Simulation summary

| crystal | space group | case | method | remark | result |
|---|---|---|---|---|---|
| amorphous In-Ga-Zn oxide (In:Ga:Zn = 2:1:2) | - | In atom (bonded to 5 O; 3.00 Å from the defect) at interstitial H (charge -1; as H on metal; nearest metals In at 1.8 Å, Zn at 1.8 Å, In at 3.0 Å, Zn at 3.1 Å and Zn at 3.2 Å) | r²SCAN | such values missed their lab check, which had only other elements; a learned potential made the glass; usually not the lowest form at this charge | indium-115 quadrupolar coupling C_Q -181 MHz; electric-field-gradient (EFG) asymmetry η 0.78 |
| polar Pca2₁ phase of Hf₀.₅Zr₀.₅O₂ with 6.25 cat.% Al and 6.25 cat.% Ta | - | stress-free, one quasi-random Hf14Zr14Al2Ta2O64 cell, uniform polarization reversal with the polar and spacer layers swapping roles | r²SCAN | the same calculation in r2SCAN+rVV10 missed its lab check; another path to the same state is lower; real films switch at far lower fields | Ec (intrinsic, max. path slope, forward) 9.3 MV/cm; intrinsic Ec from the steepest slope of the path (backward) 10.1 MV/cm |
| PH₂(OH) → PH(OH) + H (gas phase) | - | - | PBE0-D3(BJ)//ωB97X-D3(BJ) | not checked against measurements | D_0 3.11 eV |
| NH/TiN(111) (1 ML, bulk-continuation N sites) | - | surface N atom (bonded to H and 3 Ti; level with the surface's top heavy atom; one of 12 alike) | RPBE ΔSCF on r²SCAN+rVV10 geometries | its lab check passed, but had no case like this; an idealized termination | N 1s core-electron binding energy (CEBE) from EF on a scale anchored to one measured line 396.50 eV; nitrogen 1s core-electron binding energy shift (ΔCEBE) from the same level in the substrate -0.72 eV |
| vacant O site in amorphous Ga–Zn oxide (Ga:Zn = 5:1) | - | mean over samples | HISS + transition-state theory with r²SCAN prefactors | a learned potential made the glass; not checked against measurements | Ea of defect diffusion in charge state +2, 100–400 °C 1.72 eV |
| NH₃-mediated hydrolytic Ge–Ge scission of GeH₂(GeH₃)-GeH₃, a cluster model for germanium, in water | - | 3 further explicit waters, etchant at 1 mol/L, direct path with no adduct | ωB97M-V/SMD//B3LYP-D4 | this method missed its lab check; ωB97M-V's barriers for Ge and SiGe are far above those from measured etch rates | maximum Gibbs energy rise from the reactants or any minimum to a later transition state at 25 °C 145.1 kJ/mol; per-bond log10 TST rate (rate in s⁻¹) for 1 M etchant at T = 25 °C -12.6; log10 of the bimolecular Eyring rate constant per bond (L mol⁻¹ s⁻¹, 25 °C, dilute limit) -12.6 |
| decomposition of chemisorbed or physisorbed Rh(CH₂CHCH₂)₃ to surface-bound Rh(CH₂CHCH₂)₂(CH₂CHCH) and H on Al/Rh-terminated RhAl(110) | - | - | optB88-vdW//rev-vdW-DF2 | this method puts whole depositions too far uphill | energy of reaction with all species adsorbed separately -1.44 eV |
| monoclinic hafnium oxide | P2₁/c, monoclinic | C-Si pair (C_O–Si_Hf), charge +2, at a 3-fold site of O, C1 symmetry, local vibrational mode: the highest of 2 | HSE06 at r²SCAN's lattice | its lab check passed, but had no case like this | ω_harm 1059 cm⁻¹ |
| reaction Ru(PhEt)(chd)* → Ru(cyclo[C(CHCH3)CHCHCHCHCH])(chd)* + H* on Ru(0001) precovered with 0.6 PhEt per nm² | - | 1.59 nm² cell, PhEt: ethylbenzene, chd: 1,3-cyclohexadiene | harmonic transition-state theory on rev-vdW-DF2 | this method missed its lab check on clean surfaces' barriers; any barrier to entering the layer is left out; may be too fast, as any rise to the separated fragments isn't counted | log10 of the reactive sticking probability at 300 °C, assuming no blocking by the layer 0.0 |
| molecular O₂ interstitial defect in amorphous GaZnO (Ga/Zn = 1/5) | - | - | DD-PBE0 | a learned potential made the glass; not checked against measurements, and a related check on crystals missed | standard deviation over sites beside voids of the effective correlation energy U 0.27 eV |
| bare (0001) surface of α-Al₂O₃ | - | etch step *OH + *OH → *O + H2O(g) (H2O forming from OH and a neighbouring OH; once the site has reacted with 2 HBr), 1.37 nm² cell | r²SCAN+rVV10 | the initial surface may have a lower form | vacuum-aligned HOMO level of the starting slab -7.23 eV; lowest unoccupied level of the slab relative to the vacuum level before reaction -2.33 eV |
| the second transition state in the aqueous cleavage of the Si-O bond of Si(OSiH3)2(CH3)-OSiH3 (a cluster model of a low-k organosilicate) by NH2O⁻ | - | 3 further explicit waters, etchant at 1 mol/L, associative path; at this point: Si-O breaks | B3LYP-D4/C-PCM | - | silicon–oxygen separation along the bond to the leaving group 2.389 Å; imaginary frequency (absolute value) 144 cm⁻¹ |
| polar orthorhombic (Pca21) Hf0.5Zr0.5O2 with Ga on 12.5% of the cation sites and compensating vacancies on 3.12% of the O sites | - | (111) film at +2% biaxial strain, one quasi-random Hf14Zr14Ga4O62 cell | r²SCAN+rVV10 | the polar phase is strongly distorted | cell volume normalized per cation site 33.98 Å³; mean polar off-site displacement of the anion sublattice from fluorite 0.155 Å; average biaxial film stress σf (compressive negative) 4.6 GPa |
| clean (101̄0) face of InN | - | reaction Mg(C5H5)2(g) → MgC5H5* + C5H5* (dissociative adsorption; MgC5H5 goes to the N atom and C5H5 to the In atom) at two bonded surface atoms (bare In and bare N), 1.61 nm² cell | r²SCAN+rVV10 | - | r(Mg-N), bond formed, in the product geometry 2.08 Å; r(C-In), bond formed, in the product geometry 2.42 Å |
| amorphous mixed oxide of indium, gallium and zinc in the atomic proportions 10:1:1 | - | Ga atom (bonded to 4 O at 1.82 to 1.87 Å), defect-free, quenched sample 1 | LAK on r²SCAN geometries | such values missed their lab check; a learned potential made the glass | quadrupole interaction constant C_Q of the ⁷¹Ga nucleus -14.2 MHz |
| palladium monosilicide | Pnma, orthorhombic | off-center C on Si's site | RPBE | not checked against measurements | formation energy above that of the most favorable C site, at the Pd-rich extreme where the formation energy of a native defect falls to zero 0.22 eV; formation energy above that of the most favorable C site, at the Si-rich extreme where the formation energy of a native defect falls to zero 2.92 eV; relative formation energy of C (most stable site = 0) at chemical potentials midway between the two limits 1.57 eV |
| bare W(110) surface | - | methoxo(methyl)bis(methylcyclopentadienyl)hafnium adsorbed on a full inhibitor layer of aniline (bound by aniline → C6H6N* + ½ H2; 2.0 per nm²), 1.48 nm² cell | optB88-vdW//r²SCAN+rVV10 | not checked against measurements | molecular ΔE_ads (negative for binding) -1.19 eV |
| low-density a-InGaZnO₄ (ρ = 5.53 g/cm³) | - | O atom (bonded to 2 In and 2 Ga; to 1 In and 2 Ga without the defect; 2.77 Å from the defect) at interstitial H (charge -1; as H on metal; nearest metals Ga at 1.7 Å, Zn at 1.8 Å, Zn at 2.1 Å, Zn at 3.3 Å and Ga at 3.7 Å) | r²SCAN | such values missed their lab check; a learned potential made the glass; usually not the lowest form at this charge; includes a lasting rearrangement of the glass; the sign means little, as η is near 1 | ¹⁷O quadrupolar coupling constant C_Q 2.87 MHz; electric-field-gradient (EFG) asymmetry η 0.95 |
| clean Ru(0001) compared with amorphous HfO₂ with an OH density of 6.7 nm⁻² | - | initial uptake of HfCl4 after the inhibitor thiophene (100 Pa; a layer with a one-molecule gap in each cell wherever it stays), precursor at 10 Pa | transition-state theory on r²SCAN+rVV10 (no better than guessing on published processes) | this method missed its lab check on sticking probabilities; first steps on ideal surfaces, not a film's selectivity; one patch of a glass that a learned potential made; this approach missed its lab check on selectivity; uptake on HfO2 may be too high; uptake on Ru(0001) may be too high | lg of the substrate-to-substrate uptake rate ratio, Ru(0001) divided by HfO₂, T = 150 °C 0.0; lg of the substrate-to-substrate uptake rate ratio, Ru(0001) divided by HfO₂, T = 250 °C 0.0; lg of the substrate-to-substrate uptake rate ratio, Ru(0001) divided by HfO₂, T = 350 °C 0.0 |
| CH(SiH₃)CHCHCHCH ring adsorbed on Co/Si-terminated CoSi(100) | - | - | optB88-vdW//rev-vdW-DF2 | the same calculation in rev-vdW-DF2 missed its lab check on binding energies; some starts fell apart, so it may be short-lived | ΔG of adsorption at 200 °C and a pressure of 10 Pa, harmonic adsorbate model -0.60 eV; ΔG of adsorption at 300 °C and a pressure of 10 Pa, harmonic adsorbate model -0.31 eV; ΔG of adsorption at 400 °C and a pressure of 10 Pa, harmonic adsorbate model -0.02 eV |
| 3C-SiC:Sn (F-43m, 1.56% of C sites, [Sn] = 7.6×10²⁰ cm⁻³) | - | periodic array of neutral dopants, at the undoped r2SCAN lattice, no spin-orbit coupling | TASK on r²SCAN geometries | not checked against measurements | number of free carriers per dopant atom in the host bands 0.00 |
| ligand dissociation Rh(C₂H₄)(acac)* → acac* + Rh(C₂H₄)* on the (111) facet of Rh | - | acac: acetylacetonate | rev-vdW-DF2 | this method missed its lab check | reaction barrier measured from the adsorbed reactant 0.27 eV |
| Ga₂O₃(010) (β phase, hydroxylated, terminal OH 5.8/nm², bridging OH 5.8/nm²) | - | band of the O-H stretch of weakly hydrogen-bonded OH bonded to Ga (2 modes per cell), 1.4 nm² cell | rev-vdW-DF2 | such values missed their lab check in r2SCAN+rVV10 | intensity-weighted harmonic frequency ΣI_iω_i/ΣI_i 3600 cm⁻¹ |
| gaseous IrF6 | - | 10 Pa in 100 Pa of N2 | unimolecular rate theory on PBE0-D3(BJ) | the same calculation in ωB97M-V missed its lab check on main-group rates | upper bound on the total one-step unimolecular decomposition rate constant, as log10(k/s⁻¹), at 100 °C -23.9; upper bound on the total one-step unimolecular decomposition rate constant, as log10(k/s⁻¹), at 200 °C -14.9; upper bound on the total one-step unimolecular decomposition rate constant, as log10(k/s⁻¹), at 300 °C -9.2; upper bound on the total one-step unimolecular decomposition rate constant, as log10(k/s⁻¹), at 400 °C -5.4; minimum possible temperature for the overall single-step unimolecular decomposition rate to reach 0.01 s⁻¹ 540 °C |
| otherwise H-passivated Si(001)-2×1 surface | - | reaction Ge2H6(g) → GeH3* + GeH3* (dissociative adsorption) at the two atoms of one dimer (bare Si and bare Si), 2.36 nm² cell | RPBE//r²SCAN+rVV10 | not checked against measurements | precursor-state adsorption energy before reaction (negative = bound) 0.23 eV; ΔE_rxn from the separated reactants to the product -1.87 eV |
| wurtzite AlN co-doped with Li (2.08% of cation sites) and Ti (4.17% of cation sites) | - | stress-free, one quasi-random Al45Ti2LiN48 cell | r²SCAN+rVV10 | - | effective coordination of Al atoms 4.0; mean bond length around Al 1.889 Å; effective coordination of Ti atoms 4.0; mean bond length around Ti 1.918 Å; effective coordination of Li atoms 4.0; mean bond length around Li 2.027 Å |
| a-InZnO (In:Zn = 1:5) | - | O atom (bonded to 3 In and 1 Zn; to 3 In and 2 Zn without the defect; 2.82 Å from the defect) at interstitial H (charge -1; as a hydroxyl; nearest metals Zn at 2.4 Å, Zn at 2.5 Å, Zn at 2.5 Å, Zn at 2.5 Å and Zn at 2.6 Å) | LAK on r²SCAN geometries | such values missed their lab check; a learned potential made the glass; it may ionize in a larger cell; metals trap two of the electrons, and in HSE06 such forms are almost never as stable as charge +1 | ¹⁷O quadrupolar coupling constant C_Q -1.71 MHz |
| amorphous In-Ga-Zn oxide (In:Ga:Zn = 1:1:2) | - | Zn atom (bonded to 4 O; 3.02 Å from the defect) at an O vacancy holding one H (charge +1; as H on metal; the missing O was bonded to 2 In and 2 Zn; nearest metals Zn at 1.9 Å, In at 2.1 Å, In at 2.5 Å, Zn at 3.0 Å and Ga at 3.4 Å) | r²SCAN | such values missed their lab check; a learned potential made the glass | electric quadrupole interaction constant C_Q(⁶⁷Zn) 32.3 MHz; electric-field-gradient (EFG) asymmetry η 0.28 |
| a-GaZnO (Ga:Zn = 1:2) | - | O atom (bonded to 2 Ga and 1 Zn at 1.87 to 2.04 Å), defect-free, quenched sample 2 | r²SCAN with semicore states | such values missed their lab check; a learned potential made the glass | ¹⁷O quadrupolar coupling constant C_Q 5.27 MHz |
| α-cristobalite SiO2(101) with 4.9 single silanols per nm² | - | reaction Ge-O-H* + HfCl4 → Ge-O-HfCl3* + HCl (next cycle's ligand exchange; following O-H* + GeCl4 → O-GeCl3* + HCl and then O-GeCl3* + H2O → O-GeCl2(OH)* + HCl and then O-GeCl2(OH)* + H2O → O-GeCl(OH)2* + HCl and then O-GeCl(OH)2* + H2O → O-Ge(OH)3* + HCl; the grafted Ge is bonded to one O of the surface), 1.63 nm² cell | transition-state theory on r²SCAN+rVV10 | this method missed its lab check on barriers; the products lie above the transition state | log10 k (s⁻¹) for barrier crossing from the adsorbed state, 100 °C 2.4; log10 k (s⁻¹) for barrier crossing from the adsorbed state, 200 °C 4.6; log10 k (s⁻¹) for barrier crossing from the adsorbed state, 300 °C 6.1; log10 k (s⁻¹) for barrier crossing from the adsorbed state, 400 °C 7.2 |
| third intermediate in the aqueous cleavage of the Si-N bond of Si(NH2)3-NHCH3 (a cluster model of SiCN) by H3PO4 | - | 3 further explicit waters, etchant at 1 mol/L, associative path; at this point: adduct | ωB97M-V/SMD//B3LYP-D4 | - | Wiberg index of the scissile Si–N bond to the leaving group 0.45; IAO charge on the central Si atom 1.70 e; IAO charge on the leaving N -0.61 e |
| the reaction CH3O* → HCHO* + H* on Si-terminated hexagonal MoSi2(10-11) | - | - | rev-vdW-DF2 | this method missed its lab check; the surface itself rearranges | reaction barrier measured from the adsorbed reactant 1.57 eV |